Simulation summary

LaIr$_{2}$Al$_{2}$B [P4/mmm] by PBEsol => elastic stiffness coefficient c$_{33}$ 231.3 GPa, elastic stiffness coefficient c$_{44}$ 80.49 GPa, direction-averaged Drude plasma frequency 3.562 eV, unscreened plasma energy in the basal plane 3.713 eV, c-axis Drude plasma frequency 3.238 eV, ⟨ρλ⟩ (orientational average) 17.02 10⁻¹⁶ Ω m²
TaWMoC3 [R3] by PET-OMAD-S (machine-learned potential) => lowest zone-center optical phonon frequency (negative if imaginary) 202.8 cm^-1
MgGa$_{2}$Se$_{4}$ [R$\bar{3}$m] by r2SCAN+rVV10 => harmonic mean of the directional hole effective masses 0.679 mₑ
HgInSbS [Cm] by AM05 => mean atomic volume 30.8 Å³/atom
Ag2ZnGeS4 [I-42m] by PBEsol => elastic stiffness coefficient c$_{33}$ 101.9 GPa, elastic stiffness coefficient c$_{44}$ 29.25 GPa, ω$_{max}$(Γ) of the simulation cell 367.1 cm^-1, Poisson's ratio (Hill) 0.359, longitudinal wave speed c$_{L}$ in a polycrystal 4.549 km/s, v$_{t}$ (polycrystal) 2.133 km/s
Hf$_{2}$Mn$_{3}$Ga [R$\bar{3}$m], +1% biaxial strain in the (0001) plane by PBEsol (remark: without LO-TO splitting) => maximum zone-center phonon frequency (no LO-TO splitting) 350 cm^-1
Ni3In [P63/mmc] by AM05+SOC => magnetic moment 0.13 μ_B/atom
Ca$_{2}$LaSe$_{3}$ [Immm] by PBEsol => formation energy -1.99 eV per atom
Al$_{2}$BP$_{3}$ [P3m1], -0.5% biaxial strain in the (0001) plane by PBEsol on HSE06 bands with spin–orbit coupling => isotropically averaged electron mobility μ$_{e}$ at 300 K 463.0 cm² V⁻¹ s⁻¹, electron mobility (strain-plane average, 300 K) 406.7 cm² V⁻¹ s⁻¹, 300 K electron mobility, perpendicular to the plane of strain 575.5 cm² V⁻¹ s⁻¹, p-type carrier mobility at 300 K (orientational average) 189.3 cm² V⁻¹ s⁻¹, ⟨μ$_{h}$⟩ in the strained plane (300 K) 253.8 cm² V⁻¹ s⁻¹, mobility of holes along the normal to the strained plane at T = 300 K 60.49 cm² V⁻¹ s⁻¹
ordered InAs$_{0.8}$Sb$_{0.2}$ [R3m], at 2 GPa by r2SCAN => relative change in volume ΔV/V$_{0}$ -3.386 %
Na$_{2}$SiN$_{2}$ [C2/m] by HISS+SOC => computed energy gap 1.65 eV
LaInTe2 [R3m], +2% uniaxial strain along [11-20], other dimensions held by PBEsol (remark: doubtful) => ε$_{∞}$ (isotropic average) 11.79, long-wavelength refractive index n$_{∞}$ averaged over polarisation directions 3.434
Cd$_{3}$S$_{2}$Se [Immm] by vdW-DF3-opt2 => near-Fermi-level density of states (DOS, window half-width ≈ 0.2 eV) 0.200 states/eV per atom
LiPtGa [P6$_{3}$/mmc], on the lattice of ZrPtGa by r2SCAN+rVV10 => near-Fermi-level density of states (DOS, window half-width ≈ 0.2 eV) 0.328 states/eV per atom
Ni$_{5}$SnSb [P4/mmm] by r2SCAN => formation energy -0.09 eV per atom
ordered Sc$_{0.75}$Ga$_{0.25}$N [Cmmm], -0.5% biaxial strain in the (010) plane by r2SCAN => mean atomic volume 11.0 Å³/atom